Simulation summary

Si4O5N2 film on the Si(001) substrate, Si atom (bonded to 1 H at 1.47 Å, 1 N at 1.71 Å and 2 Si at 2.33 to 2.35 Å; bonded to the added H; 1.2 Å into the Si from the interface) at interstitial H (charge -1; 0.1 Å into the amorphous Si4O5N2 from the interface) in a stack by HSE06 ΔSCF (remark: atoms' shifts narrowly missed their lab check; one small model of the interface; the frozen core made Si's shifts 12% too large in test molecules) → ΔE_B(Si 2p) relative to the same atom in the defect-free system -1.38 eV
model of the nitrided SiO2–4H-SiC(11-20) interface, Si atom (bonded to 4 C at 1.88 to 1.90 Å; 4.2 Å from the defect's centre; 6.8 Å into the 4H-SiC from the other interface) at interstitial H (charge +1; 7.3 Å into the 4H-SiC from the interface) in a stack by HSE06 ΔSCF (remark: atoms' shifts narrowly missed their lab check; one small model of the interface; the frozen core made Si's shifts 12% too large in test molecules) → ΔE_B(Si 2p) relative to the same atom in the defect-free system 0.39 eV
SiO2 film on the Si(110) substrate, Si atom (bonded to 3 Si at 2.35 to 2.42 Å; 2.1 Å from the defect's centre; 8.8 Å into the Si from the interface) at a Si vacancy (charge -2; 8.6 Å into the Si from the interface) in a stack by PBEsol ΔSCF on HSE06 geometries (remark: atoms' shifts narrowly missed their lab check; one small model of the interface; the frozen core made Si's shifts 12% too large in test molecules) → ΔE_B(Si 2p) relative to the same atom in the defect-free system -0.83 eV, initial-state contribution to the Si 2p core-level shift relative to the same atom without the defect -0.64 eV, ΔE_B^final(Si 2p), screening term only, vs. the same atom without the defect -0.19 eV
SiO2/Si3N4 stack, Si atom (bonded to 1 O at 1.63 Å and 3 N at 1.72 to 1.80 Å; bonded to the added O; 3.1 Å into the amorphous Si3N4 from the interface) at interstitial O (charge +1; spin moment 1 μB; 2.9 Å into the amorphous Si3N4 from the interface) in a stack by HSE06 ΔSCF (remark: atoms' shifts narrowly missed their lab check; one small model of the interface; the mean of any spin-split line; atoms move off their sites; the frozen core made Si's shifts 12% too large in test molecules) → ΔE_B(Si 2p) relative to the same atom in the defect-free system 0.88 eV
HfO2 film on the Si(001) substrate, Si atom (bonded to 1 P at 2.20 Å and 3 Si at 2.37 to 2.42 Å; bonded to the added P; 1.6 Å into the Si from the interface) at a Si dangling bond (backed by two Si and one O) with P in place of the Si (charge -2; 0.4 Å into the Si from the interface) in a stack by r²SCAN ΔSCF on HSE06 geometries (remark: atoms' shifts narrowly missed their lab check; one small model of the interface; includes a wider rearrangement of the stack; the frozen core made Si's shifts 12% too large in test molecules) → ΔE_B(Si 2p) relative to the same atom in the defect-free system -0.27 eV
wurtzite GaN in P63mc, Be on Ga's site next to Si on Ga's site, charge 0, atom: Si with 4 N at 1.75 to 1.81 Å, part of the defect by r²SCAN ΔSCF (remark: such values missed their lab check; the frozen core may make Si's shifts 10 to 20% too large) → Si 2p binding energy minus that of silicon substituting for gallium in charge state +1 -0.52 eV, Si 2p BE shift due to initial-state effects, relative to the Si-on-Ga defect at q = +1 -0.53 eV, final-state contribution to the Si 2p core-level shift relative to Si on the Ga site in charge state +1 0.01 eV
cubic Y2O3 in #206, complex formed by Si incorporated on the Y sublattice and a H interstitial, charge 0, on the Y site with 6 O at 2.28 Å, atom: Si with 1 H at 1.45 Å and 3 O at 1.68 Å, part of the defect by PBEsol ΔSCF on r²SCAN geometries (remark: such values missed their lab check; the frozen core may make Si's shifts 10 to 20% too large) → Si 2p binding energy minus that of silicon substituting for yttrium in charge state +1 -0.76 eV
amorphous SiO2 on amorphous InGaZnO4 (model 2), Si atom (bonded to 4 O at 1.60 to 1.64 Å; 2.8 Å from the defect's centre; 3.6 Å into the amorphous SiO2 from the interface) at an O vacancy (charge 0; 2.9 Å into the amorphous SiO2 from the interface) in a stack by r²SCAN ΔSCF on HSE06 geometries (remark: atoms' shifts narrowly missed their lab check; one small model of the interface; includes a wider rearrangement of the stack; atoms move off their sites; the carrier is trapped on other atoms nearby; the frozen core made Si's shifts 12% too large in test molecules) → silicon 2p binding energy minus its average over the interior of the amorphous SiO2 lacking the defect 0.26 eV
alpha-Al2O3, complex formed by C incorporated on the Al sublattice and Si incorporated on the Al sublattice, charge 0, atom: Si with 6 O at 1.76 to 1.87 Å, part of the defect by r²SCAN ΔSCF (remark: such values missed their lab check; the frozen core may make Si's shifts 10 to 20% too large) → Si 2p binding energy minus that of silicon substituting for aluminum in charge state +1 -0.94 eV, Si 2p BE shift due to initial-state effects, relative to the Si-on-Al defect at q = +1 -0.98 eV, final-state contribution to the Si 2p core-level shift relative to Si on the Al site in charge state +1 0.04 eV
hafnon (HfSiO4), complex formed by a Si antisite on the Hf site and an O-site vacancy, charge -2, atom: Si with 3 O at 1.89 to 2.02 Å, part of the defect by r²SCAN ΔSCF (remark: such values missed their lab check; the frozen core may make Si's shifts 10 to 20% too large) → Si 2p XPS chemical shift relative to the defect-free host -1.69 eV, Si 2p BE shift due to initial-state effects, relative to the perfect lattice -1.67 eV, screening contribution to the Si 2p binding-energy shift with respect to the pristine crystal -0.02 eV
amorphous SiO2 sandwiched between two Pt(111) electrodes, Si atom (bonded to 4 O at 1.62 to 1.63 Å; 3.0 Å into the amorphous SiO2 from the electrode's outer plane) in a stack by LAK ΔSCF on r²SCAN geometries (remark: atoms' shifts narrowly missed their lab check; one small model of the interface; the stack has a lower, rebuilt form; the shift's zero is unsure by a few tenths of an eV; the frozen core made Si's shifts 12% too large in test molecules) → E_B − ⟨E_B⟩ for Si 2p (average taken in amorphous SiO2, 3–5.5 Å from the metal) -0.47 eV
Si3N4 film on the Si(001) substrate, Si atom (bonded to 3 Si at 2.35 to 2.41 Å; 2.1 Å from the defect's centre; 5.1 Å into the Si from the interface) at a Si vacancy (charge -1; spin moment 1 μB; 3.8 Å into the Si from the interface) in a stack by r²SCAN ΔSCF on HSE06 geometries (remark: atoms' shifts narrowly missed their lab check; one small model of the interface; the mean of any spin-split line; atoms move off their sites; the frozen core made Si's shifts 12% too large in test molecules) → Si 2p CLS vs. the average BE inside defect-free Si -0.94 eV
SiO2/Si0.75Ge0.25(001) system with the in-plane lattice parameter fixed to that of Si, Si atom (bonded to 4 O at 1.60 to 1.65 Å; 4.8 Å from the defect's centre; 3.0 Å into the amorphous SiO2 from the interface) at interstitial H (charge +1; 4.8 Å into the amorphous SiO2 from the interface) in a stack by PBEsol ΔSCF on HSE06 geometries (remark: atoms' shifts narrowly missed their lab check; one small model of the interface; the alloy is an ordered stand-in; the frozen core made Si's shifts 12% too large in test molecules; includes this model's interface dipole) → Si 2p core-level shift (CLS) from the mean binding energy inside the Si0.75Ge0.25 in the absence of the defect 4.19 eV, Si 2p initial-state shift with respect to the average binding energy in the interior of the Si0.75Ge0.25 without the defect 2.04 eV, Si 2p final-state shift vs. the average peak position in the interior of the pristine Si0.75Ge0.25 2.15 eV
Si3N4 on the polar faces of GaN, Si atom (bonded to 1 H at 1.48 Å and 4 N at 1.79 to 2.08 Å; bonded to the added H; 1.3 Å into the amorphous Si3N4 from the interface at the N face (000-1) of GaN) at interstitial H (charge -1; 1.0 Å into the amorphous Si3N4 from the interface at the N face (000-1) of GaN) in a stack by r²SCAN ΔSCF on HSE06 geometries (remark: atoms' shifts narrowly missed their lab check; one small model of the interface; the frozen core made Si's shifts 12% too large in test molecules) → silicon 2p binding energy minus its average over the interior of the amorphous Si3N4 lacking the defect -0.42 eV
cubic BAs in #216, complex formed by Si incorporated on the As sublattice and Si incorporated on the B sublattice, charge 0, atom: Si with 3 B at 2.01 Å and 1 Si at 2.24 Å, part of the defect by r²SCAN ΔSCF (remark: such values missed their lab check; one k-point can split like atoms by about 0.3 eV; the frozen core may make Si's shifts 10 to 20% too large) → Si 2p binding energy minus that of silicon substituting for boron in charge state +1 -2.01 eV, Si 2p BE shift due to initial-state effects, relative to the Si-on-B defect at q = +1 -2.30 eV, final-state contribution to the Si 2p core-level shift relative to Si on the B site in charge state +1 0.29 eV
4H-SiC in #186, complex formed by Be incorporated on the Si sublattice and P incorporated on the C sublattice, 4H polytype, charge -1, on the Si site with 4 C at 1.89 to 1.90 Å and the C site with 4 Si at 1.89 Å, atom: Si with 3 C at 1.86 to 1.87 Å and 1 P at 2.14 Å, 2.1 Å from the defect by HSE06 ΔSCF on r²SCAN geometries (remark: such values missed their lab check; the frozen core may make Si's shifts 10 to 20% too large) → ΔE_B(Si 2p) relative to the same site in the perfect lattice -0.52 eV, Si 2p core-level shift with respect to the site-averaged pristine bulk value -0.50 eV
CuAu-type InGaAs2, complex formed by Si incorporated on the In sublattice and a Ga-site vacancy, In and Ga in alternate (001) planes (the real alloy is mostly random), charge -2, atom: Si with 4 As at 2.36 to 2.44 Å, part of the defect by PBEsol ΔSCF on r²SCAN geometries (remark: such values missed their lab check; one k-point can split like atoms by about 0.3 eV; the frozen core may make Si's shifts 10 to 20% too large) → Si 2p binding energy minus that of silicon substituting for gallium in charge state +1 -0.83 eV
amorphous SiO2 on β-Ga2O3(-201), Si atom (bonded to 4 O at 1.61 to 1.73 Å; 2.9 Å from the defect's centre; 0.3 Å into the amorphous SiO2 from the interface) at an O vacancy (charge +2; 1.3 Å into the amorphous SiO2 from the interface) in a stack by r²SCAN ΔSCF on HSE06 geometries (remark: atoms' shifts narrowly missed their lab check; one small model of the interface; includes a wider rearrangement of the stack; atoms move off their sites; the frozen core made Si's shifts 12% too large in test molecules) → ΔE_B(Si 2p) relative to the same atom in the defect-free system 0.74 eV
diamond cubic Si in #227, complex formed by S on a lattice site and a Ni interstitial, charge 0, atom: Si with 1 Ni at 2.29 Å, 3 Si at 2.35 to 2.40 Å and 1 S at 2.37 Å, 2.3 Å from the defect by HSE06 ΔSCF on r²SCAN geometries (remark: such values missed their lab check; one k-point can split like atoms by about 0.3 eV; the frozen core may make Si's shifts 10 to 20% too large) → Si 2p XPS chemical shift relative to the defect-free host 0.68 eV
SiO2/GaN (polar faces), Si atom (bonded to 1 H at 1.48 Å and 3 O at 1.62 to 1.63 Å; 2.6 Å from the defect's centre; 2.3 Å into the amorphous SiO2 from the interface at the Ga face (0001) of GaN) at an O vacancy (charge +2; 2.5 Å into the amorphous SiO2 from the interface at the Ga face (0001) of GaN) in a stack by PBEsol ΔSCF on HSE06 geometries (remark: atoms' shifts narrowly missed their lab check; one small model of the interface; a bond of the stack has broken; this charge may be bound only by the small cell; the frozen core made Si's shifts 12% too large in test molecules) → silicon 2p binding energy minus its average over the interior of the amorphous SiO2 lacking the defect -0.31 eV, initial-state component of the Si 2p binding-energy shift, referenced to the average peak position inside the pristine a-SiO2 0.07 eV, Si 2p final-state shift, referenced to the mean peak position in the interior of the pristine amorphous SiO2 -0.38 eV
Si3N4/Al0.25Ga0.75N (polar faces), Si atom (bonded to 4 N at 1.66 to 1.86 Å; 3.1 Å from the defect's centre; 3.2 Å into the amorphous Si3N4 from the interface at the metal face (0001) of Al0.25Ga0.75N) at an N vacancy (charge +3; 5.3 Å into the amorphous Si3N4 from the interface at the N face (000-1) of Al0.25Ga0.75N) in a stack by r²SCAN ΔSCF on HSE06 geometries (remark: atoms' shifts narrowly missed their lab check; one small model of the interface; includes a wider rearrangement of the stack; atoms move off their sites; the frozen core made Si's shifts 12% too large in test molecules) → silicon 2p binding energy minus its average over the interior of the amorphous Si3N4 lacking the defect 1.50 eV
HfO2/SiO2/Si(001) stack with La doping in the dielectric, Si atom (bonded to 2 O at 1.63 to 1.65 Å and 2 Si at 2.36 to 2.38 Å; bonded to the added O; 0.4 Å into the Si from the Si/SiO2 interface at the channel's lower face) at a Si dangling bond (backed by two Si and one O) with added OH (charge 0; 0.7 Å into the amorphous SiO2 from the Si/SiO2 interface at the channel's lower face) in a stack by PBEsol ΔSCF on HSE06 geometries (remark: atoms' shifts narrowly missed their lab check; one small model of the interface; the frozen core made Si's shifts 12% too large in test molecules) → ΔE_B(Si 2p) relative to the same atom in the defect-free system 0.42 eV, initial-state contribution to the Si 2p core-level shift relative to the same atom without the defect 0.30 eV, ΔE_B^final(Si 2p), screening term only, vs. the same atom without the defect 0.12 eV
a-HfO2/a-SiO2 between TiN(001) electrodes with 1.7 extra O atoms per nm², Si atom (bonded to 3 O at 1.61 to 1.66 Å and 1 Si at 2.41 Å; 1.4 Å from the defect's centre; 5.3 Å into the amorphous SiO2 from the electrode's outer plane) at an O vacancy (4.1 Å into the amorphous SiO2 from the electrode's outer plane) in a stack by r²SCAN ΔSCF (remark: atoms' shifts narrowly missed their lab check; one small model of the interface; the stack has a lower, rebuilt form; the shift's zero is unsure by a few tenths of an eV; the frozen core made Si's shifts 12% too large in test molecules) → Si 2p binding energy minus its average over sites 3 to 5.5 Å from the metal in amorphous SiO2 without the defect -0.15 eV
Si0.5Ge0.5 grown pseudomorphically on Si(001), Si atom (bonded to 1 H at 1.64 Å, 3 Si at 2.33 to 2.34 Å and 1 Ge at 2.56 Å; bonded to the added H; 0.4 Å into the Si0.5Ge0.5 from the interface) at interstitial H (charge -1; 0.5 Å into the Si from the interface) in a stack by HSE06 ΔSCF (remark: atoms' shifts narrowly missed their lab check; one small model of the interface; the frozen core made Si's shifts 12% too large in test molecules) → Si 2p core-level shift (CLS) from the mean binding energy inside the Si0.5Ge0.5 in the absence of the defect -0.46 eV